HSE06 gives a (1 0 0)-oriented orthorhombic Ni₂InSn₂ surface (Pmmn) (slab thickness = 6.6 Å) (remark: doubtful: it includes the strain energy of another functional's geometry) a surface energy γ of 0.8 J/m². PBEsol gives the (100) surface of YRh2Zn2 (P4/mbm) (14.4 Å film) a surface energy γ of 1.9 J/m². HSE06 gives a (1 0 0)-oriented orthorhombic InGa₂N₂As surface (Imm2) (slab thickness = 5.2 Å) (remark: doubtful: it includes the strain energy of another functional's geometry) a surface energy γ of 0.8 J/m². r2SCAN predicts that a (1 0 0)-oriented orthorhombic ZrNb₂VN₄ surface (Imm2) (slab thickness = 4.5 Å) has a surface energy γ of 2.6 J/m². PBEsol gives a (101̄0)-oriented trigonal Sc₂ZrN₃ surface (P3̄m1) (slab thickness = 5.5 Å) a surface energy γ of 2.9 J/m². r2SCAN predicts that a (0 0 1)-oriented orthorhombic KMnO₄ surface (Pnma) (slab thickness = 11.1 Å) has a surface energy γ of 0.2 J/m². PBEsol gives the (001) surface of Hf2Zn3 (Cmcm) (8.4 Å film) a surface energy γ of 1.9 J/m². r2SCAN gives the (010) surface of Au3InAl (P21/m) (6.4 Å film) a surface energy γ of 0.8 J/m². LAK gives a (112̄0)-oriented trigonal Rb₂MgFeH₆ surface (P3̄m1) (slab thickness = 9.0 Å) (remark: doubtful: it includes the strain energy of another functional's geometry) a surface energy γ of 0.4 J/m². r²SCAN+SOC gives the (010) surface of VAu (P21/m) (8.2 Å film) a surface energy γ of 1.4 J/m². r2SCAN gives a (1 0 0)-oriented tetragonal SrAgZnSi₂ surface (I4̄m2) (slab thickness = 8.5 Å) a surface energy γ of 1.0 J/m². r²SCAN+rVV10 gives a (1 1 0)-oriented cubic ZrCoNiZn surface (F4̄3m) (slab thickness = 4.2 Å) a surface energy γ of 2.0 J/m². r2SCAN predicts that the (101) surface of tetragonal TlS (I4/mcm) (10.2 Å film) has a surface energy γ of 0.3 J/m². LDA gives a (1 1 0)-oriented tetragonal CuSnSb₂ surface (I4̄2d) (slab thickness = 4.3 Å) (remark: doubtful: it includes the strain energy of another functional's geometry) a surface energy γ of 0.6 J/m². HSE06 predicts that the (110) surface of Cs2GeBr6 (Fm-3m) (15.1 Å film) has a surface energy γ of 0.1 J/m². MS-B86bl predicts that a (101̄0)-oriented hexagonal Sc₂Zn₃Al surface (P6₃/mmc) (slab thickness = 13.6 Å) (remark: doubtful: it includes the strain energy of another functional's geometry) has a surface energy γ of 1.4 J/m².